First-principles data

Task: estimate the r²SCAN result for ZrRh2Cu [Fm-3m].
Answer: Fermi-level density of states 0.79 per eV per atom

Task: estimate the r²SCAN result for MnIn12 [Im-3].
Answer: K$_0$ 43 GPa

Task: estimate the r²SCAN result for Zr$_4$ScS$_8$ [R-3m].
Answer: V/N 21.4 Å³ per atom

Q: What does r²SCAN give for WK$_4$O$_5$ [P-1]?
A: The heat of formation is -2.13 eV per atom.

Task: estimate the r²SCAN result for Ga$_3$Ni$_4$Ti [P4/mmm].
Answer: intraband plasma frequency 4.69 eV, square root of the mean-square Fermi velocity 4.36 ×10⁵ m/s, ρλ 9.93 ×10⁻¹⁶ Ω m², ω$_p$,min 4.52 eV, maximum Drude plasma frequency 4.78 eV and best-axis ρλ 9.87 ×10⁻¹⁶ Ω m²

Q: What does r²SCAN give for Cr2GeVS6 [R3]?
A: The principal component of the electric field gradient at the germanium site is 1.08 ×10²¹ V/m², the η$_Q$(Ge) is 0.61, the modulus of the germanium nuclear quadrupole coupling e²Qq/h is 5.13 MHz, the maximum germanium nuclear quadrupole resonance (NQR) frequency is 0.828 MHz, the principal component of the electric field gradient at the vanadium site is 0.69 ×10²¹ V/m² and the η$_Q$(V) is 0.59.

Task: estimate the r²SCAN result for LaYS2 [P4/mmm].
Answer: spectral reflectance R(λ) at 450 nm 27 %, spectral reflectance R(λ) at 550 nm 47 %, spectral reflectance R(λ) at 633 nm 71 % and spectral reflectance R(λ) at 650 nm 73 %

Task: estimate the r²SCAN result for InCdYS$_4$ [Imma].
Answer: number of 4d electrons per yttrium atom in filled states 1.7, number of 4d electrons per cadmium atom in filled states 10, occupied Cd 4d band centre relative to the VBM -7.51 eV, number of 5s electrons per indium atom in filled states 0.9, occupied In 5s band centre relative to the VBM -5.72 eV and number of 5p electrons per indium atom in filled states 1.5

Task: estimate the r²SCAN result for Ir$_3$Rh$_3$W$_2$ [Amm2].
Answer: Fermi-level density of states 0.63 per eV per atom

Task: estimate the r²SCAN result for NaLiN$_2$O$_6$ [C2/c].
Answer: calculated E$_g$^dir 3.52 eV

Task: estimate the r2SCAN+rVV10 shifted to the HSE06 gap result for AgInGa4Te8 [C2].
Answer: calculated absorption onset energy minus bandgap 0.71 eV, absorption threshold for vertical transitions at α = 10 μm⁻¹ 2.19 eV, direct optical absorption coefficient α at λ = 589 nm 6.5 per μm and ideal solar cell efficiency η (thickness L = 0.5 μm, direct absorption) 18.9 %

Q: What does r²SCAN give for Au$_6$Y$_2$Ca [P6/mmm]?
A: The smallest gold–gold separation d$_{min}$ is 2.70 angstrom, the Ca–Au nearest-neighbor distance is 3.21 angstrom and the Y–Au nearest-neighbor distance is 3.21 angstrom.

Task: estimate the r²SCAN result for Pd$_2$Ca$_2$P [C2/c].
Answer: intraband plasma frequency 1.66 eV, square root of the mean-square Fermi velocity 2.96 ×10⁵ m/s, ρλ 56.8 ×10⁻¹⁶ Ω m², ω$_p$,min 1.22 eV, maximum Drude plasma frequency 2.06 eV and best-axis ρλ 40.3 ×10⁻¹⁶ Ω m²

Q: What does r²SCAN give for Ti5TaOs4 [P4/mmm]?
A: The unscreened intraband plasma energy is 3.99 eV, the minimum unscreened ħω_p over polarizations is 2.88 eV, the lowest bulk plasmon energy is 12.39 eV, the solar absorptivity of the opaque material is 45 %, the luminous transmittance T$_{lum}$ for a 10 nm thin film is 13 % and the hyperbolic bandwidth is 0.00 eV.

Task: estimate the r²SCAN result for Sr2Rh4ZnSb3 [P-4m2].
Answer: DOS at E$_F$ with SOC 0.66 per eV per atom

Q: What does r²SCAN give for Ca$_2$BaSi$_2$ [P2$_1$/m]?
A: The number of 5p electrons per barium atom in filled states is 6.0, the occupied Ba 5p band center relative to the Fermi level is -13.82 eV, the number of 3p electrons per silicon atom in filled states is 4.0 and the occupied Si 3p band center relative to the Fermi level is -1.33 eV.

Q: What does r²SCAN give for YCsO$_2$ [P6$_3$/mmc]?
A: The density-of-states mass of conduction electrons is 1.2 m0, the N$_C$ (300 K) is 3.3e+19 cm^-3, the spacing of the two lowest CBs is 0.33 eV, the effective hole mass is 1.9 m0, the density of states effective mass of holes is 2.1 m0 and the valence band effective density of states N$_v$ at 300 K is 7.6e+19 cm^-3.

Task: estimate the r²SCAN result for InAuSc$_4$C$_2$ [P-6m2].
Answer: CIE 1976 lightness 76, CIELAB a* (+ red, − green) -5, CIELAB b* (+ yellow, − blue) 3 and C* 5

Task: estimate the r2SCAN+rVV10 result for C$_{20}$H$_8$N$_2$S$_4$ [P2$_1$].
Answer: hole mass along the b-axis 3.8 m0

Task: estimate the r2SCAN+rVV10 result for BiAcCs$_2$Se$_4$ [P2/m].
Answer: number of 5f electrons per actinium atom in filled states 0.5, occupied Ac 5f band centre relative to the VBM -2.33 eV, number of 4p electrons per selenium atom in filled states 4.8 and occupied Se 4p band centre relative to the VBM -1.14 eV

Task: estimate the r²SCAN result for Mg3RhAg2 [P-3m1].
Answer: spectral reflectance R(λ) at 450 nm 62 %, spectral reflectance R(λ) at 550 nm 59 %, spectral reflectance R(λ) at 633 nm 69 % and spectral reflectance R(λ) at 650 nm 71 %

Q: What does r²SCAN give for IrFe$_4$MnSi$_2$ [P-4m2]?
A: The Im ε$_{inter}$ at ħω = 3 eV is 12 and the Im ε$_{inter}$ at ħω = 5 eV is 8.8.

Task: estimate the r²SCAN result for FeMnP$_2$ [Pmn2$_1$].
Answer: Mn–P nearest-neighbor distance 2.27 angstrom and Fe–P nearest-neighbor distance 2.28 angstrom

Task: estimate the r2SCAN+rVV10 result for MgCaBr$_4$ [P2/m].
Answer: electron effective mass parallel to the layers 0.36 m0, density-of-states mass of conduction electrons 0.40 m0, N$_C$ (300 K) 6.3e+18 cm^-3, spacing of the two lowest CBs 0.44 eV, effective hole mass 1.3 m0 and effective mass of holes within the layers 3.4 m0

Task: estimate the r²SCAN result for GaMg$_2$La$_3$ [Cmmm].
Answer: V/N 29.8 Å³ per atom

Q: What does r²SCAN give for Sn$_3$AgPt$_4$Ca$_2$ [P-4m2]?
A: The intraband plasma frequency is 4.25 eV, the square root of the mean-square Fermi velocity is 5.21 ×10⁵ m/s, the ρλ is 15.3 ×10⁻¹⁶ Ω m², the ω$_p$,min is 3.64 eV, the maximum Drude plasma frequency is 4.52 eV and the best-axis ρλ is 12.8 ×10⁻¹⁶ Ω m².

Q: What does r²SCAN give for PtCu2Au2 [Cmmm]?
A: The ρ × λ (worst axis) is 10.5 ×10⁻¹⁶ Ω m².

Task: estimate the r²SCAN result for Cr$_3$MnCu$_2$Se$_8$ [R-3m].
Answer: mean net atomic charge of Cu from Bader analysis 0.50 e, mean net atomic charge of Mn from Bader analysis 1.17 e, mean net atomic charge of Cr from Bader analysis 1.25 e and mean net atomic charge of Se from Bader analysis -0.74 e

Task: estimate the r²SCAN result for Au$_2$NiLa$_2$ [C2/m].
Answer: heat of formation -0.71 eV per atom

Task: estimate the HSE06 result for LiNaSb$_2$S$_4$ [C2].
Answer: calculated E$_g$ 1.26 eV

Q: What does r2SCAN+rVV10 give for SnGaKTe$_3$ [Cmcm]?
A: The Fermi-level density of states is 0.055 per eV per atom.

Task: estimate the r²SCAN result for Pd$_4$TiZr$_5$ [P4/mmm].
Answer: Fermi-level density of states 0.86 per eV per atom